| Crystal | System | Theory | Remark | Quadrupole coupling C_Q of ¹¹⁵In [MHz] |
|---|---|---|---|---|
| amorphous InGaZnO4 of low density (4.75 g/cm³) | In atom (bonded to 5 O and 1 H; to 5 O without the defect; 2.04 Å from the defect) at an O vacancy holding one H (charge -1; as H on metal; the missing O was bonded to 2 In and 1 Ga; nearest metals Ga at 1.9 Å, In at 2.0 Å, In at 2.2 Å, Zn at 3.3 Å and Zn at 3.4 Å) | LAK on r²SCAN geometries | such values missed their lab check, which had only other elements; a learned potential made the glass; the structure isn't a minimum in HSE06; metals trap two of the electrons, and in HSE06 such forms are almost never as stable as charge +1; the sign means little, as η is near 1 | 175 |